formula  space group  system  method  remark  ⁹¹Zr isotropic hyperfine coupling constant [MHz]
monoclinic zirconium oxide  P2$_{1}$/c  F interstitial next to a Cl-for-O substitution (F$_{\mathrm{i}}$–Cl$_{\mathrm{O}}$), charge -1, spin 1/2, on the O site with 3 Zr at a mean 2.09 Å, about C1 symmetry, nucleus: Zr with 6 O at 2.12 to 2.30 Å and 1 Cl at 2.48 Å, with the most spin  r2SCAN on HSE06 geometries  hardly checked against measurements for such a metal; much of the isotropic part may be the PAW potential's error; the isotropic part is numerically unsure by about 3 MHz; the orbital term is left out, and may be large; the isotropic part lacks core polarization; in a test radical the isotropic part was over 25% off the all-electron value  60.9
ordered Hf$_{0.5}$Zr$_{0.5}$O$_{2}$  Pc  F-for-O substitution next to a F-for-O substitution (F$_{\mathrm{O}}$–F$_{\mathrm{O}}$), polar orthorhombic phase, Hf and Zr in alternate (001) planes, charge -1, spin 1/2, on the O site with 1 Hf and 2 Zr at a mean 2.11 Å and the O site with 1 Hf and 2 Zr at a mean 2.11 Å, about C1 symmetry, nucleus: Zr with 6 O at 2.09 to 2.55 Å and 1 F at 2.14 Å, 3.31 Å from the atom with the most spin  hybrid DFT (HSE06)  hardly checked against measurements for such a metal; this charge is never the stable one; much of the isotropic part may be the PAW potential's error; the isotropic part is numerically unsure by about 3 MHz; the orbital term is left out, and may be large; the isotropic part lacks core polarization  -30.3
ZrSiO$_{4}$ (zirconium orthosilicate)  I4$_{1}$/amd  N-for-O substitution next to a F-for-O substitution (N$_{\mathrm{O}}$–F$_{\mathrm{O}}$), charge -1, spin 1/2, about Cs symmetry, nucleus: Zr with 7 O at 2.15 to 2.32 Å and 1 F at 2.26 Å, with the most spin  hybrid DFT (HSE06)  hardly checked against measurements for such a metal; this charge is never the stable one; much of the isotropic part may be the PAW potential's error; the isotropic part is numerically unsure by about 3 MHz; the orbital term is left out, and may be large; the isotropic part lacks core polarization  171